Computed values

Crystal & Space group & System & Theory & Remark & Result \\
\hline
Ru at a Σ = 5 (001) twist boundary in fcc Cu & - & solute coverage of one atom per 0.64 nm² & PBEsol & only its sign in r2SCAN was checked against measurements & Rice-Wang strengthening energy per solute atom (positive = strengthening, negative = embrittling), solute in its most stable site on either fracture surface 0.00 eV \\
Al(111) (clean surface) & - & Cl atom (bonded to Zr; one of 2 alike) of intact adsorbed ZrCl4, at a coverage of 0.91/nm² & PBEsol ΔSCF on r²SCAN+rVV10 geometries & its lab check passed, but had no case like this & Cl 2p3/2 binding energy (referenced to the Fermi level, calibrated to one measured line) 198.35 eV \\
InGaZnO$_4$ (amorphous, quench rate = 270 K/ps) & - & O atom (bonded to 2 In and 1 Ga; 3.89 Å from the defect) at an O vacancy (charge +2; the missing O was bonded to 3 In and 1 Zn; nearest metals In at 1.8 Å, Zn at 2.2 Å, In at 2.4 Å, In at 2.6 Å and Zn at 3.3 Å) & r2SCAN & not checked against measurements; a learned potential made the glass; includes a lasting rearrangement of the glass; without the cell's charged background, about 0.2 eV higher per unit of positive charge; with the core hole its sign may differ & O 1s BE shift (initial state only) vs. mean O BE of the defect-free film -0.09 eV; initial-state contribution to the O 1s binding energy shift, referenced to the same atom with no defect present 0.38 eV \\
Ru & P6$_3$/mmc & [-12-10]-oriented step edge on the (10-10) face, monolayer-high step on the unreconstructed (30-31) vicinal surface, 12.7 Å wide terraces with closely spaced top two planes, edge termination second lowest in PBEsol energy, with 6-fold coordinated Ru as its least coordinated atom & PBEsol & the same calculation in r2SCAN+rVV10 missed its lab check & ledge formation energy per edge repeat unit 769 meV; step energy per unit length 286.3 meV/Å \\